- NaCl-type PuSb, biaxial ε_∥ = +0.75%, (001) plane: DFT-PBEsol N(E) within ~0.2 eV of E_F 4.196 states/eV per atom, average band velocity magnitude at E_F 0.670 10⁵ m/s, degree of spin polarisation around E_F 97.64 %, maximum spin magnetic moment on a single atom 5.010 μB, energy difference ΔE with respect to the unstrained lattice 1.905 meV atom⁻¹, average in-plane stress (σ_xx + σ_yy)/2 (tensile > 0) 1.353 GPa [observed: unstrained PuSb (NaCl type, Fm-3m): ordered moment 0.75 μB (for Pu, ferromagnetic phase)]
- CuPtCo2O4 in P2/m: WC N(E) within ~0.2 eV of E_F 0.356 states/eV per atom
- Nb4Sn3 in I4/mmm: DFT-PBEsol N(E) within ~0.2 eV of E_F 0.642 states/eV per atom
- Ti5WRu4 in P4/mmm: MS1 N(E) within ~0.2 eV of E_F 0.429 states/eV per atom
- Ti2TaIr in Ama2: DFT (LDA) N(E) within ~0.2 eV of E_F 1.023 states/eV per atom
- MoW2C in Cmcm: DFT-PBEsol N(E) within ~0.2 eV of E_F 0.555 states/eV per atom
- body-centered cubic V, biaxial ε_∥ = +1%, (111) plane: DFT-HSE06 N(E) within ~0.2 eV of E_F 1.205 states/eV per atom, average band velocity magnitude at E_F 5.503 10⁵ m/s, energy difference ΔE with respect to the unstrained lattice -4.280 meV atom⁻¹, average in-plane stress (σ_xx + σ_yy)/2 (tensile > 0) -7.672 GPa
- YRh2AlGe in P4/nmm: LDA (VWN) N(E) within ~0.2 eV of E_F 0.571 states/eV per atom
- Ti2Pt3 in Cmcm: DFT-HSE06 N(E) within ~0.2 eV of E_F 0.421 states/eV per atom
- TaAl in P4/mmm: HLE17 N(E) within ~0.2 eV of E_F 0.454 states/eV per atom, average band velocity magnitude at E_F 5.509 10⁵ m/s
- LaHgGa2Al4 in P4/mmm: DFT-r2SCAN N(E) within ~0.2 eV of E_F 0.310 states/eV per atom, Voigt–Reuss–Hill shear modulus 38.80 GPa, modulus of elasticity (Hill average) 99.39 GPa, elastic stiffness coefficient c11 100.7 GPa, elastic stiffness coefficient c12 61.40 GPa, elastic stiffness coefficient c13 54.80 GPa
- Ge3SSe3Te2 in P3m1: r2SCAN+rVV10 N(E) within ~0.2 eV of E_F 0.425 states/eV per atom
- Pd2MnGa in Fm-3m, with the lattice vectors of Co2MnGa: DFT-PBEsol N(E) within ~0.2 eV of E_F 0.496 states/eV per atom, average band velocity magnitude at E_F 5.215 10⁵ m/s, degree of spin polarisation around E_F -29.09 %, elastic stiffness coefficient c11 459.9 GPa, elastic stiffness coefficient c12 483.9 GPa, elastic stiffness coefficient c44 211.6 GPa
- TiMoS2Te2 in P-6m2, +0.75% biaxial strain in the (0001) plane: r2SCAN+rVV10 N(E) within ~0.2 eV of E_F 0.615 states/eV per atom, degree of spin polarisation around E_F 37.93 %, maximum spin magnetic moment on a single atom 0.167 μB
- Ga4BAs4Sb in R3m: TM N(E) within ~0.2 eV of E_F 0.051 states/eV per atom
- As4Te3 in R-3m, with the lattice vectors of As4Se3: r2SCAN+D3(BJ) N(E) within ~0.2 eV of E_F 0.197 states/eV per atom